Migration of the hydrogen interstitial in tetragonal titanium trialuminide (TiAl₃) in I4/mmm, No. 139 was studied in r2SCAN (remark: not checked against measurements), where its diffusion barrier in the (001) plane without zero-point correction equals 0.45 eV and its migration energy Em within the (001) plane including zero-point energy equals 0.46 eV.
Migration of the chlorine interstitial in tetragonal Al₃Ru₂ in I4/mmm, No. 139 was studied in RPBE on rescaled r2SCAN geometries (remark: not checked against measurements; reaching this path from the most stable site may cost more), where its diffusion barrier in the (001) plane without zero-point correction equals 1.45 eV and its diffusion barrier in the (001) plane with r2SCAN zero-point correction equals 1.43 eV.